Calculated properties

HSE06 hybrid DFT predicts that C on Al's site next to a vacancy of O in alpha-Al2O3 in R-3c (charge 0, spin 1/2, about C1 symmetry, nucleus: Al with 6 O at 1.82 to 2.01 Å, 2.9 Å from the atom with the most spin) (remark: this charge is never the stable one; the isotropic part lacks core polarization) has a ²⁷Al isotropic hyperfine coupling constant of 15.0 MHz and a ²⁷Al dipolar hyperfine coupling b (A$_∥$ = a$_{iso}$ + 2b) of 1.65 MHz.
r²SCAN on HSE06 geometries gives a complex of a nitrogen vacancy defect and interstitial hydrogen in wurtzite AlN (charge +1, spin 1/2, about C1 symmetry, nucleus: Al with 1 H at 1.79 Å and 3 N at 1.84 to 1.85 Å, 3.43 Å from the atom with the most spin) (remark: this charge is never the stable one; the isotropic part lacks core polarization) a ²⁷Al isotropic hyperfine coupling constant of 32.6 MHz and a ²⁷Al dipolar hyperfine coupling b (A$_∥$ = a$_{iso}$ + 2b) of 4.11 MHz.